Calculated properties

Within the study of a defect (r²SCAN+rVV10, against HSE06's band edges), H in an interstitial position in Be₂Cu₃B₃Te₈ (P222₁, orthorhombic) is found to have a defect's formation energy in mid-gap, under the growth that favours it of 1.30 eV.
ReCuO₄ (Pnma, orthorhombic) was studied in r²SCAN+U+rVV10, where its calculated least direct gap equals 1.45 eV.
Within r²SCAN, against HSE06's band edges, Na in an interstitial position in MgBiYSiO₆ (Pc, monoclinic) is found to have a defect's donor level, below the conduction-band bottom of 1.07 eV and a defect's deepest level, from the nearer band edge of 1.07 eV.
Within the study of adsorption in HSE06+D4 (starting from r²SCAN's structures), the (001) facet of SnNi₂ (P4/nmm, tetragonal) is found to have an adsorption energy of H by HSE06+D4 of 0.09 eV, an adsorption energy of CO by HSE06+D4 of -1.42 eV and an adsorption energy of H less that of CO by HSE06+D4 of 1.51 eV.
HfCe₂N₃ (P3̄m1, trigonal) was studied in r²SCAN, where its net magnetic moment equals 0.00 μB/atom.
The (001) facet of AgRhMg₂Sb₂ (P4̄m2, tetragonal) was studied in r²SCAN (remark: on (001), next to Ag, Mg and Sb), where its barrier to splitting gaseous H2 in r2SCAN equals 0.83 eV, its energy of H2's fragments side by side in r2SCAN equals 0.40 eV and its transition-state energy for splitting H2 in r2SCAN equals 0.83 eV.
ordered Fe₂Ga₀.₅Al₂.₅ (Pmmm, orthorhombic) was studied in r²SCAN, where its bulk modulus equals 113 GPa.
Within r²SCAN, CaLaCoCuGe2N2 (Pmm2) is found to have a shear modulus of 56 GPa and a Young's modulus of 144 GPa.
SnPtNd (P6̄2m, hexagonal) was studied in r²SCAN, where its volume equals 23.0 Å³/atom.
Within r²SCAN+rVV10, Ga₅Zn₆SbSe₁₆ (P4̄, tetragonal) is found to have a formation energy of -0.66 eV/atom.
GaAg₁₄Li₃Br₁₈ (P31m, trigonal) was studied in r²SCAN+D4, where its net magnetic moment equals 0.00 μB/atom.
Within r²SCAN, Sn₂Ir (Cmce, orthorhombic) (elements: metals) is found to have an energy of the cheapest swap of two unlike atoms of 3.15 eV.
Within r²SCAN, the (001) surface of YCu6Al6 (Immm) (remark: on the Al side of (001), with the saddle 0.12 eV below the gas) is found to have a barrier to splitting gaseous NH3 in r2SCAN of 0.00 eV.
Al₂₂Mo₅ (Fdd2, orthorhombic) was studied in r²SCAN, where its shear modulus equals 98 GPa and its Young's modulus equals 236 GPa.
Within r²SCAN+U+rVV10, TiCr₂O₈ (P3̄m1, trigonal) is found to have a volume of 13.3 Å³/atom.
Within r²SCAN, AlMg₂CuTe₄ (I4̄, tetragonal) is found to have a density of 4.43 g/cm³, an energy above competing phases of 19 meV/atom and a cohesive energy of 3.22 eV/atom.